Calculated properties

crystal  space group  case  functional  remark  E_ads per O atom (vs. ½ O2, negative = exothermic, ZPE excluded) [eV]
MoP (molybdenum monophosphide)  P-6m2  suspended (10-10)-oriented film, 1.12 nm in thickness,, asymmetric slab of 8 atomic layers, ordered O adlayer (9.7 atoms/nm²) on the P-terminated top surface  DFT (r2SCAN)  not checked against measurements  -2.06